DFT results

Within RPBE, Rb4CuAsBr3 (space group P-6m2) (remark: without LO-TO splitting) is found to have a top zone-centre optical mode of 386 1/cm. Within DFT-PBE, scandium gallium aluminum oxide (ScGaAl2O6) (space group R3) (biaxial ε∥ = +1.5%, (0001) plane) (remark: without LO-TO splitting) is found to have a top zone-centre optical mode of 656 1/cm. CuScSSe (space group Pmm2) was studied in DFT-PBEsol (remark: without LO-TO splitting), where its top zone-centre optical mode equals 358 1/cm. aluminum niobium oxide (AlNbO4) (space group P-4m2) was studied in PET-OMAD-S (machine-learned potential) (remark: without LO-TO splitting), where its top zone-centre optical mode equals 717 1/cm. Within PET-OMat-S (machine-learned potential), RuCo2NiSi8 (space group C2/m) (remark: without LO-TO splitting) is found to have a top zone-centre optical mode of 364 1/cm. indium gallium aluminum arsenide (In4GaAlAs6) (space group Cm) was studied in MACE-MPA-0 (machine-learned potential) (remark: without LO-TO splitting), where its top zone-centre optical mode equals 314 1/cm. Within MACE-MPA-0 (machine-learned potential), LaGdO2Se (space group P3m1) (remark: without LO-TO splitting) is found to have a top zone-centre optical mode of 380 1/cm. strontium lanthanum iron oxide (SrLaFe2O6) (space group P4/mmm) was studied in MACE-MPA-0 (machine-learned potential) (remark: without LO-TO splitting), where its top zone-centre optical mode equals 478 1/cm. Within DFT-PBEsol, a free-standing 2D crystal of BiSbSe2Te (remark: without LO-TO splitting) is found to have a top zone-centre optical mode of 188 1/cm. Within GFN1-xTB (tight binding), Sn6Ge3Si (space group R3m) (remark: without LO-TO splitting) is found to have a top zone-centre optical mode of 348 1/cm. B4P2AsSb (space group Cm) was studied in PET-MAD-S 1.6 (machine-learned potential) (remark: without LO-TO splitting), where its top zone-centre optical mode equals 766 1/cm. Within Stillinger-Weber (force field), Zn5HgS3Te3 (space group P3m1) (remark: without LO-TO splitting) is found to have a top zone-centre optical mode of 413 1/cm.